formula	symmetry	system	functional	calculated band gap E$_{g}$ [eV]
AcTaO4	I41/a	-	GW (G0W0 from r2SCAN)	7.08
LaPdSe	P4/nmm	-	HSE06	0.00
WCoP	Pnma, no. 62	-	r2SCAN	0.00
Hf$_{27}$Te$_{8}$Se$_{10}$	I4mm, no. 107	nonmagnetic calculation	r2SCAN+rVV10	0.00